compound; system; method; remark; result
methylated amorphous SiO2 (a model of SiOCH), with 2.8 Si-CH3 and 1.4 OH per nm²; reaction CCTBA → Co2(CO)5(C6H10)* + CO (CCTBA = dicobalt hexacarbonyl tert-butylacetylene), 1.45 nm² cell, gas at 10 Pa; transition-state theory on ωB97M-V//r2SCAN+rVV10; "r2SCAN+rVV10 missed its lab check on sticking probabilities; from a constrained structure, not a true saddle; its electronic state is in doubt; one patch of a glass that a learned potential made; the slab may have a lower form; with estimated vibrations"; "Arrhenius activation energy of the reaction from the adsorbed state (250 °C) 1.31 eV; log10 of the rate constant of the reaction from the adsorbed state in s⁻¹ (250 °C) -1.2; log10 of the reaction probability per collision (250 °C) -12.9"
clean Ru(0001); "reaction [C3H4F3S]* + HfCl4 → Cl* + [C3H4F3S]HfCl3 at a full inhibitor layer of CF3C2H4SH (bound by CF3C2H4SH → C3H4SF3* + ½ H2; 5.7 per nm²), 1.57 nm² cell, gas at 10 Pa"; transition-state theory on rev-vdW-DF2//r2SCAN+rVV10; "not checked against measurements; an inhibitor lifts off the surface, over an unknown barrier; from a constrained structure, not a true saddle; includes a rearrangement of the surface; the top may be a constrained point on the way into the layer; with estimated vibrations"; "Arrhenius activation energy of the reaction from the adsorbed state (250 °C) 2.55 eV; log10 of the rate constant of the reaction from the adsorbed state in s⁻¹ (250 °C) -12.2; log10 of the reaction probability per collision (250 °C) -27.3"
amorphous HfO2 with 6.7 OH per nm²; "reaction [C8H17O3P]H* + HfCp(NMe2)3 → [C8H17O3P]Hf(C5H5)(NMe2)2* + HNMe2 (HfCp(NMe2)3 = (cyclopentadienyl)tris(dimethylamido)hafnium) at a full inhibitor layer of octylphosphonic acid (bound by OctPO3H2 + OH* → PC8H17O3* + H* + H2O; 5.0 per nm²), 1.19 nm² cell, gas at 10 Pa"; transition-state theory on rev-vdW-DF2//r2SCAN+rVV10; "not checked against measurements; from a constrained structure, not a true saddle; one patch of a glass that a learned potential made; the reference layer relaxed to a lower form; with estimated vibrations"; "Arrhenius activation energy of the reaction from the adsorbed state (250 °C) 8.10 eV; log10 of the rate constant of the reaction from the adsorbed state in s⁻¹ (250 °C) -69.9; log10 of the reaction probability per collision (250 °C) -84.6"
clean Cu(111); "reaction [C4H9S]* + AlH3(NMe3) → H* + [C4H9S]AlH2(NMe3) (AlH3(NMe3) = trihydrido(trimethylamine)aluminium) at a full inhibitor layer of butanethiol (bound by BuSH → C4H9S* + ½ H2; 6.1 per nm²), less one molecule per cell,, 1.48 nm² cell, gas at 10 Pa"; transition-state theory on rev-vdW-DF2//r2SCAN+rVV10; "not checked against measurements; from a constrained structure, not a true saddle; the top may be a constrained point on the way into the layer; with estimated vibrations"; "Arrhenius activation energy of the reaction from the adsorbed state (250 °C) 0.49 eV; log10 of the rate constant of the reaction from the adsorbed state in s⁻¹ (250 °C) 7.4; log10 of the reverse rate constant in s⁻¹ (250 °C) 2.9; log10 of the reaction probability per collision (250 °C) -6.7"
clean TiN(100); "reaction SiH3(NSi2H6) → SiH2(NSi2H6)* + H* at a full inhibitor layer of butanethiol (bound by BuSH → C4H9S* + ½ H2; 5.6 per nm²), less one molecule per cell,, 1.78 nm² cell, gas at 10 Pa"; transition-state theory on optB88-vdW//r2SCAN+rVV10; "not checked against measurements; its electronic state is in doubt; the reference layer relaxed to a lower form; with estimated vibrations"; "Arrhenius activation energy of the reaction from the adsorbed state (250 °C) 1.57 eV; log10 of the rate constant of the reaction from the adsorbed state in s⁻¹ (250 °C) -6.7"
bare W(110); "reaction [C4H9S]* + Si2Cl6 → Cl* + [C4H9S]Si(SiCl3)Cl2 at a full inhibitor layer of butanethiol (bound by BuSH → C4H9S* + ½ H2; 6.1 per nm²), less one molecule per cell,, 1.48 nm² cell, gas at 10 Pa"; transition-state theory on optB88-vdW//r2SCAN+rVV10; "not checked against measurements; from a constrained structure, not a true saddle; the reference layer relaxed to a lower form; the top may be a constrained point on the way into the layer; with estimated vibrations"; "Arrhenius activation energy of the reaction from the adsorbed state (400 °C) 1.94 eV; log10 of the rate constant of the reaction from the adsorbed state in s⁻¹ (400 °C) -2.3; log10 of the reaction probability per collision (400 °C) -14.7"
amorphous WO3 with 4.1 OH per nm² (a model of tungsten's native oxide); "reaction O-H* + HfCl4 → O-HfCl3* + HCl at a full inhibitor layer of 3-hexyne (bound by hexyne + H* → C6H11*; 2.7 per nm²), 1.46 nm² cell, gas at 10 Pa"; transition-state theory on optB88-vdW//r2SCAN+rVV10; "not checked against measurements; from a constrained structure, not a true saddle; one patch of a glass that a learned potential made; the products lie above the transition state; with estimated vibrations"; "Arrhenius activation energy of the reaction from the adsorbed state (250 °C) 1.10 eV; log10 of the rate constant of the reaction from the adsorbed state in s⁻¹ (250 °C) 2.6; log10 of the reaction probability per collision (250 °C) -9.2"
a-Si3N4 surface bearing 4.3 NH2 groups and 4.3 NH groups per nm²; "reaction [C6H12BO2]* + Ru(tmm)(CO)3 → [C6H12BO2]Ru(tmm)(CO)2* + CO (Ru(tmm)(CO)3 = tricarbonyl(trimethylenemethane)ruthenium) at a full inhibitor layer of pinacolborane (bound by HBpin + H* → BC6H12O2* + H2; 1.7 per nm²), 1.16 nm² cell, gas at 10 Pa"; transition-state theory on HSE06-D3(BJ)//r2SCAN+rVV10; "not checked against measurements; its edge-sharing tetrahedra may be unusually reactive; one patch of a glass that a learned potential made; the slab has a lower form; with estimated vibrations"; "Arrhenius activation energy of the reaction from the adsorbed state (250 °C) 2.23 eV; log10 of the rate constant of the reaction from the adsorbed state in s⁻¹ (250 °C) -8.1; log10 of the reverse rate constant in s⁻¹ (250 °C) 8.6; log10 of the reaction probability per collision (250 °C) -21.2"
clean Mo(110); "reaction C5H13O2Si* + H2 → C5H14O2Si + H* at a full inhibitor layer of trimethoxy(propyl)silane (bound by Si(nPr)(OMe)3 → SiC5H13O2* + CH2O* + ½ H2; 2.0 per nm²), 1.54 nm² cell, gas at 10 Pa"; transition-state theory on rev-vdW-DF2//r2SCAN+rVV10; "r2SCAN+rVV10 missed its lab check on layers' densities and losses; a lower path may exist; an unconfirmed saddle; the saddle may be that of another motion; with estimated vibrations"; "Arrhenius activation energy of the reaction from the adsorbed state (250 °C) 1.06 eV; log10 of the rate constant of the reaction from the adsorbed state in s⁻¹ (250 °C) 0.0; log10 of the reverse rate constant in s⁻¹ (250 °C) 0.3; log10 of the reaction probability per collision (250 °C) -11.6"
wurtzite CoO(0001) with 5.7 bridging OH per nm² (a model of cobalt's native oxide); "reaction O-H* + MoO2Cl2 → O-MoO2Cl* + HCl at a full inhibitor layer of butanethiol (bound by BuSH + OH* → C4H9S* + H2O; 5.7 per nm²), less one molecule per cell,, 1.40 nm² cell, gas at 10 Pa"; transition-state theory on r2SCAN+rVV10; "not checked against measurements; from a constrained structure, not a true saddle; its electronic state is in doubt; the top may be a constrained point on the way into the layer; with estimated vibrations"; "Arrhenius activation energy of the reaction from the adsorbed state (400 °C) 0.19 eV; log10 of the prefactor of the reaction from the adsorbed state in s⁻¹ (400 °C) 12.2; log10 of the rate constant of the reaction from the adsorbed state in s⁻¹ (400 °C) 10.8; log10 of the reaction probability per collision (400 °C) -3.0"